Computed values

crystal, symmetry, method, remark, volume [Å³ per atom]
ZnVO3, Cmcm, TM, -, 14.2
Mg3ZnGe2O8, R-3m, PBEsol, -, 10.1
TlI3, Pnma, PBEsol, -, 38.3
Cu2HfS3, P2_1/m, r2SCAN, -, 19.0
AuClF, C2/c, optB88-vdW, -, 20.1
PbF3, Fm-3m, PET-MAD-S 1.6 (machine-learned potential), -, 23.1
Ta2Ag, P-1, r2SCAN, -, 17.9
La2Ni3PdAu3, Cm, HSE06, -, 18.0
TlInCl6, C2, HSE06+D3, -, 28.6
LaCo2Ga5, Immm, SOGGA, -, 16.2
Al2MoO6, P4_2/mnm, PET-MAD-S 1.6 (machine-learned potential), -, 9.6
Ca6AlFeO2, Fm-3m, r2SCAN, -, 22.4
NaAg2Tl3S6, C2/m, HSE06, -, 21.6
CsRbNb2N4, F-43m, HSEsol, -, 21.2
Sn2Pb3STe4, Imm2, PBEsol, -, 31.2
AlCoNiAg, Pmmm, HSE03, doubtful: it relaxed to a cell whose proportions differ from the given one's by over 8%, 13.6
Ti2VS3, P6_322, PBEsol, -, 13.8
SnWMoSe6, Cm, r²SCAN+D3(BJ), -, 22.5
Hf5In, P-62m, MACE-MPA-0 (machine-learned potential), -, 22.1
MnCu4In, P6_3mc, r2SCAN, -, 13.7
Co2Pt2Ni3, I4/mmm, PBEsol, -, 11.9
SnZrPtSTe4Se, Cm, PBEsol, -, 25.9
TiMo8, C2/m, r2SCAN, -, 15.6
LaScO2Se, Cmcm, r2SCAN, -, 18.1
HfTiMoCu, P4mm, r²SCAN+SOC, -, 16.3
SnGeCSi5, P222, LDA, -, 18.5
Ba3AlGaGeSi, Cc, PBEsol, -, 30.4
Ta4TiVO12, Cm, MACE-MPA-0 (machine-learned potential), -, 11.9
NbW3Rh4Ni8, I4/mmm, PBEsol, -, 12.5
In2TaNbO8, C2, PBEsol, -, 12.1
Sc2RhGa3, P6_3/mmc, r²SCAN+rVV10, -, 16.5
TaNi2Ge3, P4/mmm, HSEsol, -, 13.5